Relaxed structures from a DFT study of Ir(C2H4)2Cp adsorbed on Ir(211) precovered with 1.6 (Cp) per nm²

They can include metastable forms and reference structures, such as a clean host or a free molecule. Learned potentials proposed many of the starting structures, and made any amorphous part.

A slab (C24H28Ir121), relaxed in rev-vdW-DF2 with the first 60 atoms held:
173
Lattice="13.643 0 0 -2.7286 13.3674 0 0 0 25" pbc="T T F"
Ir 6.822 0 6
Ir -0.273 1.337 6
Ir 6.276 2.674 6
Ir -0.819 4.01 6
Ir 5.73 5.347 6
Ir -1.364 6.684 6
Ir 5.184 8.02 6
Ir -1.91 9.357 6
Ir 4.639 10.694 6
Ir -2.456 12.031 6
Ir 2.183 0.446 6.788
Ir 8.732 1.782 6.788
Ir 1.637 3.119 6.788
Ir 8.186 4.456 6.788
Ir 1.091 5.792 6.788
Ir 7.64 7.129 6.788
Ir 0.546 8.466 6.788
Ir 7.094 9.803 6.788
Ir 0 11.139 6.788
Ir 6.549 12.476 6.788
Ir 11.187 0.891 7.575
Ir 4.093 2.228 7.575
Ir 10.642 3.565 7.575
Ir 3.547 4.901 7.575
Ir 10.096 6.238 7.575
Ir 3.002 7.575 7.575
Ir 9.55 8.912 7.575
Ir 2.456 10.248 7.575
Ir 9.004 11.585 7.575
Ir 1.91 12.922 7.575
Ir 0 0 8.363
Ir 6.549 1.337 8.363
Ir -0.546 2.674 8.363
Ir 6.003 4.01 8.363
Ir -1.091 5.347 8.363
Ir 5.457 6.684 8.363
Ir -1.637 8.02 8.363
Ir 4.912 9.357 8.363
Ir -2.183 10.694 8.363
Ir 4.366 12.031 8.363
Ir 9.004 0.446 9.151
Ir 1.91 1.782 9.151
Ir 8.459 3.119 9.151
Ir 1.364 4.456 9.151
Ir 7.913 5.792 9.151
Ir 0.819 7.129 9.151
Ir 7.367 8.466 9.151
Ir 0.273 9.803 9.151
Ir 6.822 11.139 9.151
Ir -0.273 12.476 9.151
Ir 4.366 0.891 9.938
Ir 10.914 2.228 9.938
Ir 3.82 3.565 9.938
Ir 10.369 4.901 9.938
Ir 3.274 6.238 9.938
Ir 9.823 7.575 9.938
Ir 2.729 8.912 9.938
Ir 9.277 10.248 9.938
Ir 2.183 11.585 9.938
Ir 8.732 12.922 9.938
Ir 13.34 1.331 10.707
Ir 6.246 2.666 10.711
Ir 12.794 4.01 10.705
Ir 5.704 5.351 10.707
Ir 12.252 6.674 10.701
Ir 5.172 8.021 10.718
Ir 11.706 9.351 10.722
Ir 4.626 10.692 10.743
Ir 11.17 12.026 10.694
Ir 4.065 13.352 10.731
Ir 2.165 0.438 11.448
Ir 8.158 4.45 11.448
Ir 8.7 1.769 11.454
Ir 1.606 3.114 11.45
Ir 1.056 5.794 11.47
Ir 7.612 7.135 11.455
Ir 0.52 8.45 11.469
Ir 7.063 9.804 11.475
Ir -0.022 11.13 11.464
Ir 6.524 12.463 11.471
Ir 11.189 0.886 12.274
Ir 4.098 2.231 12.292
Ir 10.644 3.534 12.293
Ir 3.554 4.888 12.262
Ir 10.085 6.255 12.286
Ir 3.01 7.579 12.254
Ir 9.551 8.923 12.295
Ir 2.456 10.266 12.28
Ir 9.006 11.574 12.34
Ir 1.912 12.932 12.338
Ir 6.551 1.344 13.101
Ir -0.543 2.689 13.086
Ir 5.997 4.015 13.085
Ir 12.531 5.331 13.079
Ir 5.458 6.68 13.145
Ir 12.004 8 13.108
Ir -2.172 10.723 13.123
Ir 10.908 13.365 13.078
Ir 4.906 9.34 13.306
Ir 4.327 12.053 13.286
Ir 1.847 1.795 13.749
Ir 8.982 0.491 13.751
Ir 8.436 3.134 13.775
Ir 1.354 4.451 13.765
Ir 7.878 5.764 13.763
Ir 7.369 8.421 13.754
Ir 0.227 9.732 13.76
Ir 6.81 11.157 13.803
Ir -0.33 12.56 13.759
Ir 0.755 7.08 13.906
Ir 10.255 4.9 14.498
Ir 3.188 6.221 14.485
Ir 2.588 8.861 14.523
Ir 4.28 0.911 14.602
Ir 10.866 2.282 14.646
Ir 3.745 3.594 14.583
Ir 9.799 7.513 14.637
Ir 1.921 11.493 14.638
Ir 8.711 12.957 14.568
Ir 9.239 10.225 14.652
Ir -1.781 9.356 15.394
C 5.097 9.603 15.504
C 4.562 11.907 15.487
C 5.736 10.969 15.569
H -0.868 6.157 15.822
H -1.308 11.935 15.82
H 4.73 12.933 15.843
C -0.011 6.849 15.877
H 5.67 8.743 15.873
C 3.713 9.726 16.063
C 3.401 11.201 16.107
H -0.229 2.366 16.168
C 12.338 0.372 16.346
C 12.462 1.847 16.269
H 6.666 2.745 16.337
C -0.839 11.062 16.34
H 6.381 11.162 16.446
C 0.671 11.25 16.416
C 5.599 2.558 16.463
H 0.794 6.353 16.453
C 8.805 7.916 16.523
C -0.383 8.161 16.506
C 8.447 9.363 16.507
C 10.932 0.09 16.596
C 4.999 1.26 16.606
C 3.56 1.453 16.61
C 3.307 2.922 16.606
C 4.6 3.582 16.577
C 10.253 1.415 16.655
C 11.245 2.457 16.734
H 8.069 7.139 16.733
H 0.524 8.758 16.681
H 7.432 9.692 16.711
H 10.452 13.121 16.662
H 4.817 4.608 16.871
C 10.192 7.829 16.885
C 9.614 10.115 16.869
H 5.537 0.382 16.961
H 2.841 0.744 17.019
H 9.212 1.542 16.95
H 2.402 3.36 17.027
H 3.487 9.136 16.967
H 1.135 10.434 16.988
H 0.884 12.176 16.979
H 11.125 3.461 17.137
H 3.054 11.585 17.077
C 10.722 9.182 17.159
H 7.829 12.61 17.176
H 10.676 6.928 17.258
H 9.592 11.121 17.288
H -1.226 11.073 17.381
H -0.847 7.979 17.495
H 11.329 9.344 18.055

A slab (C24H28Ir121), relaxed in rev-vdW-DF2 with the first 60 atoms held:
173
Lattice="13.643 0 0 -2.7286 13.3674 0 0 0 25" pbc="T T F"
Ir 6.822 0 6
Ir -0.273 1.337 6
Ir 6.276 2.674 6
Ir -0.819 4.01 6
Ir 5.73 5.347 6
Ir -1.364 6.684 6
Ir 5.184 8.02 6
Ir -1.91 9.357 6
Ir 4.639 10.694 6
Ir -2.456 12.031 6
Ir 2.183 0.446 6.788
Ir 8.732 1.782 6.788
Ir 1.637 3.119 6.788
Ir 8.186 4.456 6.788
Ir 1.091 5.792 6.788
Ir 7.64 7.129 6.788
Ir 0.546 8.466 6.788
Ir 7.094 9.803 6.788
Ir 0 11.139 6.788
Ir 6.549 12.476 6.788
Ir 11.187 0.891 7.575
Ir 4.093 2.228 7.575
Ir 10.642 3.565 7.575
Ir 3.547 4.901 7.575
Ir 10.096 6.238 7.575
Ir 3.002 7.575 7.575
Ir 9.55 8.912 7.575
Ir 2.456 10.248 7.575
Ir 9.004 11.585 7.575
Ir 1.91 12.922 7.575
Ir 0 0 8.363
Ir 6.549 1.337 8.363
Ir -0.546 2.674 8.363
Ir 6.003 4.01 8.363
Ir -1.091 5.347 8.363
Ir 5.457 6.684 8.363
Ir -1.637 8.02 8.363
Ir 4.912 9.357 8.363
Ir -2.183 10.694 8.363
Ir 4.366 12.031 8.363
Ir 9.004 0.446 9.151
Ir 1.91 1.782 9.151
Ir 8.459 3.119 9.151
Ir 1.364 4.456 9.151
Ir 7.913 5.792 9.151
Ir 0.819 7.129 9.151
Ir 7.367 8.466 9.151
Ir 0.273 9.803 9.151
Ir 6.822 11.139 9.151
Ir -0.273 12.476 9.151
Ir 4.366 0.891 9.938
Ir 10.914 2.228 9.938
Ir 3.82 3.565 9.938
Ir 10.369 4.901 9.938
Ir 3.274 6.238 9.938
Ir 9.823 7.575 9.938
Ir 2.729 8.912 9.938
Ir 9.277 10.248 9.938
Ir 2.183 11.585 9.938
Ir 8.732 12.922 9.938
Ir 13.341 1.33 10.706
Ir 6.247 2.66 10.712
Ir 12.794 4.01 10.707
Ir 5.703 5.343 10.702
Ir 12.25 6.674 10.705
Ir 5.162 8.024 10.712
Ir 11.708 9.348 10.723
Ir 4.624 10.682 10.728
Ir 11.163 12.028 10.698
Ir 4.062 13.349 10.719
Ir 2.164 0.443 11.447
Ir 8.704 1.769 11.458
Ir 1.612 3.122 11.458
Ir 8.161 4.445 11.452
Ir 1.061 5.792 11.477
Ir 7.617 7.131 11.455
Ir 0.52 8.449 11.473
Ir 7.06 9.798 11.478
Ir -0.015 11.126 11.464
Ir 6.532 12.463 11.461
Ir 11.189 0.893 12.277
Ir 4.095 2.234 12.296
Ir 10.642 3.532 12.298
Ir 3.554 4.906 12.297
Ir 10.091 6.261 12.293
Ir 2.98 7.59 12.286
Ir 9.561 8.925 12.291
Ir 2.472 10.247 12.309
Ir 9.007 11.579 12.335
Ir 1.922 12.93 12.313
Ir 6.558 1.32 13.105
Ir -0.543 2.678 13.083
Ir 6.007 4.002 13.084
Ir 12.536 5.323 13.087
Ir 5.482 6.669 13.052
Ir 12.005 7.998 13.12
Ir -2.167 10.721 13.117
Ir 4.356 12.012 13.128
Ir -2.725 13.361 13.091
Ir 4.933 9.307 13.395
Ir 7.398 8.44 13.749
Ir -0.31 12.546 13.746
Ir 8.962 0.437 13.764
Ir 1.852 1.793 13.751
Ir 8.434 3.123 13.778
Ir 1.361 4.448 13.771
Ir 7.893 5.76 13.764
Ir 0.237 9.741 13.763
Ir 6.796 11.171 13.787
Ir 0.746 7.06 13.894
Ir 10.256 4.897 14.504
Ir 4.293 0.883 14.6
Ir 10.856 2.27 14.644
Ir 3.766 3.565 14.581
Ir 3.306 6.261 14.553
Ir 2.559 8.903 14.574
Ir 9.237 10.247 14.636
Ir 1.93 11.537 14.604
Ir 8.688 12.95 14.566
Ir 9.777 7.529 14.665
Ir -1.789 9.378 15.395
C 5.045 8.622 15.552
H -0.862 6.102 15.798
C 4.817 7.144 15.825
C -0.031 6.826 15.86
H 6.028 8.983 15.882
H -1.199 11.926 15.915
H 5.687 6.497 15.968
H -0.244 2.347 16.176
C 3.878 9.3 16.183
C 12.445 1.831 16.274
H 6.717 2.577 16.3
C 12.317 0.358 16.353
C 5.645 2.431 16.436
H 0.786 6.352 16.436
C -0.726 11.022 16.373
C 0.799 11.212 16.398
C 4.681 3.496 16.537
C 8.708 8.034 16.524
C -0.477 8.104 16.511
C 8.431 9.503 16.507
H 3.924 10.343 16.501
C 10.911 0.078 16.597
C 5.004 1.164 16.621
C 3.574 1.405 16.617
C 3.366 2.883 16.605
C 3.58 6.976 16.569
C 10.235 1.404 16.654
C 11.227 2.444 16.734
H 7.932 7.295 16.726
C 2.972 8.311 16.698
H 7.446 9.92 16.723
H 10.432 13.106 16.665
H 0.379 8.729 16.779
H 9.192 1.53 16.941
H 4.95 4.501 16.859
C 10.086 7.862 16.888
C 9.649 10.18 16.859
H 1.286 10.382 16.93
H 5.518 0.262 16.953
H 2.828 0.716 17.013
H 1.016 12.126 16.983
H 2.488 3.35 17.053
H 11.109 3.448 17.137
C 10.699 9.188 17.151
H 7.796 12.593 17.16
H 3.404 6.195 17.314
H 10.5 6.94 17.295
H 9.693 11.191 17.26
H -1.005 7.853 17.449
H 2.173 8.52 17.406
H -1.077 10.972 17.425
H 11.306 9.321 18.052

A slab (C24H28Ir121), relaxed in rev-vdW-DF2 with the first 60 atoms held:
173
Lattice="13.643 0 0 -2.7286 13.3674 0 0 0 25" pbc="T T F"
Ir 6.822 0 6
Ir -0.273 1.337 6
Ir 6.276 2.674 6
Ir -0.819 4.01 6
Ir 5.73 5.347 6
Ir -1.364 6.684 6
Ir 5.184 8.02 6
Ir -1.91 9.357 6
Ir 4.639 10.694 6
Ir -2.456 12.031 6
Ir 2.183 0.446 6.788
Ir 8.732 1.782 6.788
Ir 1.637 3.119 6.788
Ir 8.186 4.456 6.788
Ir 1.091 5.792 6.788
Ir 7.64 7.129 6.788
Ir 0.546 8.466 6.788
Ir 7.094 9.803 6.788
Ir 0 11.139 6.788
Ir 6.549 12.476 6.788
Ir 11.187 0.891 7.575
Ir 4.093 2.228 7.575
Ir 10.642 3.565 7.575
Ir 3.547 4.901 7.575
Ir 10.096 6.238 7.575
Ir 3.002 7.575 7.575
Ir 9.55 8.912 7.575
Ir 2.456 10.248 7.575
Ir 9.004 11.585 7.575
Ir 1.91 12.922 7.575
Ir 0 0 8.363
Ir 6.549 1.337 8.363
Ir -0.546 2.674 8.363
Ir 6.003 4.01 8.363
Ir -1.091 5.347 8.363
Ir 5.457 6.684 8.363
Ir -1.637 8.02 8.363
Ir 4.912 9.357 8.363
Ir -2.183 10.694 8.363
Ir 4.366 12.031 8.363
Ir 9.004 0.446 9.151
Ir 1.91 1.782 9.151
Ir 8.459 3.119 9.151
Ir 1.364 4.456 9.151
Ir 7.913 5.792 9.151
Ir 0.819 7.129 9.151
Ir 7.367 8.466 9.151
Ir 0.273 9.803 9.151
Ir 6.822 11.139 9.151
Ir -0.273 12.476 9.151
Ir 4.366 0.891 9.938
Ir 10.914 2.228 9.938
Ir 3.82 3.565 9.938
Ir 10.369 4.901 9.938
Ir 3.274 6.238 9.938
Ir 9.823 7.575 9.938
Ir 2.729 8.912 9.938
Ir 9.277 10.248 9.938
Ir 2.183 11.585 9.938
Ir 8.732 12.922 9.938
Ir 13.338 1.33 10.71
Ir 6.248 2.666 10.711
Ir 12.797 4.009 10.709
Ir 5.706 5.349 10.707
Ir 12.249 6.675 10.705
Ir 5.172 8.021 10.716
Ir 11.705 9.349 10.723
Ir 4.626 10.69 10.742
Ir 11.172 12.033 10.691
Ir 4.063 13.351 10.729
Ir 1.609 3.115 11.449
Ir 2.156 0.439 11.45
Ir 8.699 1.773 11.452
Ir 8.163 4.454 11.451
Ir 1.061 5.795 11.467
Ir 7.619 7.129 11.456
Ir 0.519 8.451 11.467
Ir 7.063 9.796 11.474
Ir -0.025 11.13 11.46
Ir 6.521 12.464 11.46
Ir 11.179 0.917 12.288
Ir 4.096 2.229 12.294
Ir 10.641 3.57 12.278
Ir 3.554 4.886 12.262
Ir 10.089 6.236 12.339
Ir 3.014 7.577 12.254
Ir 9.556 8.903 12.297
Ir 2.453 10.267 12.276
Ir 9.009 11.56 12.288
Ir 1.906 12.932 12.336
Ir 6.55 1.33 13.099
Ir -0.544 2.686 13.097
Ir 6.005 4.012 13.095
Ir 12.54 5.336 13.068
Ir 5.462 6.679 13.138
Ir -1.633 7.995 13.119
Ir -2.178 10.721 13.114
Ir 10.893 13.363 13.117
Ir 4.908 9.338 13.313
Ir 4.313 12.043 13.268
Ir 8.406 3.107 13.747
Ir 9.012 0.464 13.76
Ir 1.838 1.796 13.752
Ir 1.356 4.453 13.763
Ir 7.879 5.765 13.776
Ir 7.369 8.418 13.755
Ir 0.228 9.738 13.757
Ir 6.8 11.158 13.793
Ir -0.338 12.557 13.758
Ir 0.78 7.097 13.886
Ir 3.201 6.222 14.486
Ir 2.598 8.871 14.522
Ir 8.66 12.895 14.5
Ir 4.275 0.911 14.599
Ir 10.882 2.173 14.635
Ir 3.746 3.595 14.583
Ir 10.294 4.849 14.59
Ir 9.782 7.551 14.646
Ir 9.24 10.27 14.643
Ir 1.916 11.497 14.636
Ir -1.785 9.376 15.391
C 5.099 9.619 15.512
C 4.542 11.917 15.476
C 5.724 10.992 15.561
H -0.736 6.188 15.799
H -1.332 11.956 15.831
H 4.704 12.947 15.821
C 0.076 6.915 15.872
H 5.681 8.767 15.887
C 3.714 9.734 16.072
C 3.392 11.207 16.109
H 6.646 2.753 16.346
H -0.51 3.177 16.305
C -0.848 11.086 16.339
C 12.047 3.212 16.363
H 6.369 11.213 16.433
C 0.661 11.279 16.412
C 5.58 2.563 16.471
C 11.27 4.468 16.456
H 0.901 6.463 16.456
C 8.764 7.986 16.519
C -0.372 8.201 16.505
C 8.447 9.442 16.506
C 4.983 1.263 16.606
C 3.545 1.453 16.603
C 9.86 2.598 16.599
C 3.289 2.922 16.601
C 4.58 3.584 16.585
C 9.877 4.088 16.58
C 11.208 2.107 16.74
H 8.004 7.231 16.726
H 0.502 8.828 16.724
H 7.445 9.801 16.716
H 8.975 2.009 16.836
H 4.793 4.611 16.882
H 11.715 5.358 16.901
C 10.147 7.858 16.883
C 9.636 10.16 16.868
H 5.522 0.386 16.964
H 2.822 0.745 17.007
H 2.379 3.356 17.015
H 3.49 9.145 16.975
H 1.128 10.471 16.992
H 0.871 12.209 16.966
H 11.528 1.14 17.124
H 9.116 4.672 17.101
H 3.045 11.595 17.077
C 10.718 9.197 17.155
H 10.589 6.954 17.294
H 9.649 11.178 17.257
H -1.231 11.085 17.381
H -0.857 7.977 17.476
H 11.329 9.341 18.052

A slab (C24H28Ir121), relaxed in rev-vdW-DF2 with the first 60 atoms held:
173
Lattice="13.643 0 0 -2.7286 13.3674 0 0 0 25" pbc="T T F"
Ir 6.822 0 6
Ir -0.273 1.337 6
Ir 6.276 2.674 6
Ir -0.819 4.01 6
Ir 5.73 5.347 6
Ir -1.364 6.684 6
Ir 5.184 8.02 6
Ir -1.91 9.357 6
Ir 4.639 10.694 6
Ir -2.456 12.031 6
Ir 2.183 0.446 6.788
Ir 8.732 1.782 6.788
Ir 1.637 3.119 6.788
Ir 8.186 4.456 6.788
Ir 1.091 5.792 6.788
Ir 7.64 7.129 6.788
Ir 0.546 8.466 6.788
Ir 7.094 9.803 6.788
Ir 0 11.139 6.788
Ir 6.549 12.476 6.788
Ir 11.187 0.891 7.575
Ir 4.093 2.228 7.575
Ir 10.642 3.565 7.575
Ir 3.547 4.901 7.575
Ir 10.096 6.238 7.575
Ir 3.002 7.575 7.575
Ir 9.55 8.912 7.575
Ir 2.456 10.248 7.575
Ir 9.004 11.585 7.575
Ir 1.91 12.922 7.575
Ir 0 0 8.363
Ir 6.549 1.337 8.363
Ir -0.546 2.674 8.363
Ir 6.003 4.01 8.363
Ir -1.091 5.347 8.363
Ir 5.457 6.684 8.363
Ir -1.637 8.02 8.363
Ir 4.912 9.357 8.363
Ir -2.183 10.694 8.363
Ir 4.366 12.031 8.363
Ir 9.004 0.446 9.151
Ir 1.91 1.782 9.151
Ir 8.459 3.119 9.151
Ir 1.364 4.456 9.151
Ir 7.913 5.792 9.151
Ir 0.819 7.129 9.151
Ir 7.367 8.466 9.151
Ir 0.273 9.803 9.151
Ir 6.822 11.139 9.151
Ir -0.273 12.476 9.151
Ir 4.366 0.891 9.938
Ir 10.914 2.228 9.938
Ir 3.82 3.565 9.938
Ir 10.369 4.901 9.938
Ir 3.274 6.238 9.938
Ir 9.823 7.575 9.938
Ir 2.729 8.912 9.938
Ir 9.277 10.248 9.938
Ir 2.183 11.585 9.938
Ir 8.732 12.922 9.938
Ir 13.34 1.331 10.707
Ir 6.246 2.666 10.711
Ir 12.794 4.01 10.705
Ir 5.704 5.35 10.707
Ir 12.252 6.674 10.701
Ir 5.172 8.021 10.718
Ir 11.706 9.351 10.723
Ir 4.626 10.692 10.744
Ir 11.17 12.026 10.694
Ir 4.065 13.352 10.73
Ir 2.165 0.438 11.448
Ir 8.158 4.449 11.448
Ir 8.7 1.769 11.454
Ir 1.607 3.114 11.45
Ir 1.057 5.793 11.469
Ir 7.613 7.135 11.455
Ir 0.52 8.45 11.469
Ir 7.063 9.804 11.475
Ir -0.022 11.13 11.464
Ir 6.524 12.463 11.471
Ir 11.189 0.885 12.274
Ir 4.098 2.231 12.292
Ir 10.645 3.534 12.293
Ir 3.554 4.887 12.263
Ir 10.085 6.255 12.286
Ir 3.01 7.579 12.254
Ir 9.551 8.923 12.296
Ir 2.456 10.266 12.28
Ir 9.006 11.574 12.34
Ir 1.912 12.932 12.338
Ir 6.552 1.344 13.101
Ir -0.543 2.689 13.086
Ir 5.997 4.015 13.086
Ir 12.531 5.331 13.079
Ir 5.458 6.68 13.145
Ir 12.004 8 13.108
Ir -2.172 10.723 13.123
Ir 10.909 13.365 13.079
Ir 4.905 9.34 13.306
Ir 4.327 12.053 13.286
Ir 1.847 1.794 13.749
Ir 8.983 0.491 13.751
Ir 8.436 3.134 13.776
Ir 1.354 4.451 13.765
Ir 7.878 5.764 13.764
Ir 7.369 8.421 13.754
Ir 0.227 9.732 13.76
Ir 6.811 11.157 13.803
Ir -0.33 12.56 13.759
Ir 0.755 7.08 13.905
Ir 10.256 4.9 14.498
Ir 3.188 6.222 14.485
Ir 2.588 8.862 14.523
Ir 4.282 0.912 14.6
Ir 10.867 2.281 14.646
Ir 3.744 3.595 14.586
Ir 9.799 7.513 14.637
Ir 1.921 11.493 14.637
Ir 8.71 12.956 14.568
Ir 9.24 10.224 14.652
Ir -1.78 9.357 15.395
C 5.096 9.603 15.505
C 4.564 11.908 15.486
C 5.736 10.968 15.569
H -0.868 6.157 15.821
H -1.308 11.935 15.826
H 4.733 12.934 15.842
C -0.011 6.849 15.876
H 5.668 8.742 15.874
C 3.712 9.728 16.064
C 3.402 11.204 16.106
H -0.225 2.356 16.171
C 12.334 0.367 16.349
C 12.464 1.841 16.271
H 6.653 2.795 16.346
C -0.838 11.061 16.343
C 0.672 11.249 16.416
H 6.382 11.161 16.445
C 5.589 2.589 16.47
H 0.794 6.353 16.452
C 8.804 7.915 16.523
C -0.382 8.161 16.506
C 8.447 9.361 16.507
C 10.927 0.09 16.596
C 5.01 1.28 16.599
C 3.568 1.449 16.607
C 3.292 2.914 16.606
C 4.574 3.595 16.59
C 10.253 1.418 16.655
C 11.248 2.455 16.734
H 8.068 7.137 16.732
H 0.525 8.757 16.679
H 7.433 9.691 16.712
H 10.444 13.112 16.668
H 9.213 1.548 16.95
H 4.772 4.623 16.89
C 10.191 7.826 16.884
C 9.614 10.113 16.87
H 5.563 0.41 16.951
H 2.861 0.731 17.022
H 2.377 3.337 17.019
H 3.486 9.14 16.968
H 1.137 10.433 16.988
H 0.887 12.175 16.978
H 11.132 3.46 17.137
H 3.055 11.589 17.076
C 10.723 9.179 17.159
H 7.82 12.612 17.175
H 10.675 6.924 17.257
H 9.593 11.118 17.289
H -1.223 11.068 17.384
H -0.845 7.979 17.495
H 11.33 9.34 18.055

A slab (C24H28Ir121), relaxed in rev-vdW-DF2 with the first 60 atoms held:
173
Lattice="13.643 0 0 -2.7286 13.3674 0 0 0 25" pbc="T T F"
Ir 6.822 0 6
Ir -0.273 1.337 6
Ir 6.276 2.674 6
Ir -0.819 4.01 6
Ir 5.73 5.347 6
Ir -1.364 6.684 6
Ir 5.184 8.02 6
Ir -1.91 9.357 6
Ir 4.639 10.694 6
Ir -2.456 12.031 6
Ir 2.183 0.446 6.788
Ir 8.732 1.782 6.788
Ir 1.637 3.119 6.788
Ir 8.186 4.456 6.788
Ir 1.091 5.792 6.788
Ir 7.64 7.129 6.788
Ir 0.546 8.466 6.788
Ir 7.094 9.803 6.788
Ir 0 11.139 6.788
Ir 6.549 12.476 6.788
Ir 11.187 0.891 7.575
Ir 4.093 2.228 7.575
Ir 10.642 3.565 7.575
Ir 3.547 4.901 7.575
Ir 10.096 6.238 7.575
Ir 3.002 7.575 7.575
Ir 9.55 8.912 7.575
Ir 2.456 10.248 7.575
Ir 9.004 11.585 7.575
Ir 1.91 12.922 7.575
Ir 0 0 8.363
Ir 6.549 1.337 8.363
Ir -0.546 2.674 8.363
Ir 6.003 4.01 8.363
Ir -1.091 5.347 8.363
Ir 5.457 6.684 8.363
Ir -1.637 8.02 8.363
Ir 4.912 9.357 8.363
Ir -2.183 10.694 8.363
Ir 4.366 12.031 8.363
Ir 9.004 0.446 9.151
Ir 1.91 1.782 9.151
Ir 8.459 3.119 9.151
Ir 1.364 4.456 9.151
Ir 7.913 5.792 9.151
Ir 0.819 7.129 9.151
Ir 7.367 8.466 9.151
Ir 0.273 9.803 9.151
Ir 6.822 11.139 9.151
Ir -0.273 12.476 9.151
Ir 4.366 0.891 9.938
Ir 10.914 2.228 9.938
Ir 3.82 3.565 9.938
Ir 10.369 4.901 9.938
Ir 3.274 6.238 9.938
Ir 9.823 7.575 9.938
Ir 2.729 8.912 9.938
Ir 9.277 10.248 9.938
Ir 2.183 11.585 9.938
Ir 8.732 12.922 9.938
Ir 13.345 1.34 10.722
Ir 6.246 2.663 10.697
Ir 12.813 4.007 10.719
Ir 5.703 5.355 10.707
Ir 12.259 6.674 10.714
Ir 5.159 8.025 10.739
Ir 11.726 9.353 10.697
Ir 4.614 10.678 10.714
Ir 11.166 12.031 10.713
Ir 4.071 13.344 10.683
Ir 8.703 1.773 11.447
Ir 8.144 4.444 11.448
Ir 7.604 7.129 11.449
Ir 6.523 12.465 11.449
Ir 2.163 0.442 11.459
Ir 1.62 3.12 11.463
Ir 1.072 5.804 11.514
Ir 0.522 8.455 11.516
Ir 7.063 9.794 11.46
Ir -0.017 11.113 11.506
Ir 11.205 0.904 12.327
Ir 4.1 2.227 12.256
Ir 10.649 3.545 12.3
Ir 3.562 4.894 12.283
Ir 10.104 6.21 12.291
Ir 2.999 7.593 12.286
Ir 9.546 8.949 12.291
Ir 2.447 10.241 12.332
Ir 9.01 11.597 12.277
Ir 1.913 12.92 12.265
Ir 11.954 8.007 13.033
Ir 0.031 0.031 13.117
Ir 6.548 1.31 13.071
Ir -0.534 2.671 13.133
Ir 5.985 4.008 13.094
Ir 12.536 5.306 13.094
Ir 11.439 10.715 13.058
Ir 4.382 12.019 13.098
Ir 5.444 6.665 13.269
Ir 4.911 9.363 13.336
Ir 8.379 3.089 13.741
Ir 7.901 5.788 13.736
Ir 6.801 11.164 13.742
Ir 8.982 0.398 13.753
Ir 1.927 1.783 13.796
Ir 1.363 4.413 13.809
Ir 7.39 8.467 13.771
Ir -0.305 12.487 13.781
Ir 0.704 7.061 13.973
Ir 0.153 9.822 13.959
Ir 3.161 6.208 14.521
Ir 9.737 7.527 14.495
Ir 2.166 11.63 14.528
Ir 4.338 0.866 14.55
Ir 10.725 2.198 14.595
Ir 3.822 3.517 14.623
Ir 10.191 4.862 14.595
Ir 2.627 8.893 14.635
Ir 8.701 12.905 14.56
Ir 9.284 10.222 14.651
Ir 6.446 2.626 15.429
C 5.75 6.828 15.461
C 5.288 9.144 15.513
C 6.428 8.166 15.573
C -0.508 7.457 15.749
C -0.861 8.899 15.707
H 6.316 5.947 15.793
H 11.744 9.212 15.76
H -1.273 6.689 15.868
H 5.461 10.156 15.904
C 4.377 6.965 16.04
H 7.356 0.245 16.112
C 4.104 8.45 16.091
C 0.268 9.659 16.142
C 0.846 7.358 16.194
H -2.034 11.35 16.195
C 5.203 0.055 16.281
C 10.526 11.376 16.297
H 2.673 12.254 16.29
H 7.113 8.259 16.436
C 1.397 8.729 16.405
C 9.77 12.641 16.382
C 6.491 0.791 16.524
C 9.565 2.143 16.467
C 8.392 3.106 16.539
C 9.095 4.458 16.469
H 0.208 10.637 16.622
C 8.383 12.269 16.596
H 12.976 0.201 16.703
C 10.811 2.842 16.671
C 3.984 3.502 16.75
C 10.516 4.292 16.673
H 1.263 6.478 16.685
C 9.7 10.284 16.741
C 8.353 10.784 16.652
H 9.412 1.115 16.79
H 8.568 5.354 16.803
H 4.169 6.386 16.955
H 7.474 10.224 16.965
H 4.442 0.18 17.069
H 3.44 2.608 17.093
C 5.44 3.469 17.102
H 3.449 4.401 17.094
H 3.801 8.833 17.073
H 7.653 12.86 17.148
H 11.695 2.43 17.162
H 5.865 4.476 17.239
H 11.162 5.013 17.179
H 10.024 9.341 17.179
H 1.958 8.902 17.328
H 6.655 1.012 17.594
H 7.949 3.02 17.552
H 5.665 2.864 17.999
